First-principles data

NbSe5Ta (space group I4mm)
functional: PBEsol
lattice constant a: 6.766 Å
lattice constant c: 11.90 Å
density: 4.077 g/cm³
mean distance to the nearest neighbour: 2.426 Å

Ga2NdNi3 (space group P-62m)
functional: PBE
lattice constant a: 8.894 Å
lattice constant c: 4.116 Å

IrKLaO4 (space group I4mm), +0.75% biaxial strain in the (110) plane
functional: PBEsol
lattice constant a: 3.906 Å
lattice constant c: 12.61 Å
density: 7.499 g/cm³
mean distance to the nearest neighbour: 2.114 Å
shortest distance from Ir to its first shell of neighbours: 1.974 Å
longest distance from Ir to its first shell of neighbours: 2.064 Å

O9Pb3Ti2Zr (space group Pmm2), +1% biaxial strain in the (001) plane
functional: PBEsol
lattice constant a: 3.997 Å
lattice constant b: 11.89 Å
lattice constant c: 4.216 Å
density: 7.896 g/cm³
mean distance to the nearest neighbour: 2.022 Å
shortest distance from Ti to its first shell of neighbours: 1.758 Å

CHgTe2 (space group R3m)
functional: rev-vdW-DF2
lattice constant a: 3.644 Å
lattice constant c: 25.10 Å
density: 8.073 g/cm³
mean distance to the nearest neighbour: 2.413 Å

Bi2SbTe3 (space group P3m1)
functional: PBE+D3(BJ)
lattice constant a: 4.373 Å
lattice constant c: 23.61 Å
density: 7.837 g/cm³
mean distance to the nearest neighbour: 3.071 Å

GaIn4Sb5 (space group I-4m2)
functional: PBE
lattice constant a: 4.638 Å
lattice constant c: 32.71 Å
density: 5.369 g/cm³
mean distance to the nearest neighbour: 2.826 Å

CuLaO6Ti2 (space group P4/mmm)
functional: PBE
lattice constant a: 3.866 Å
lattice constant c: 7.892 Å
density: 5.548 g/cm³
mean distance to the nearest neighbour: 2.090 Å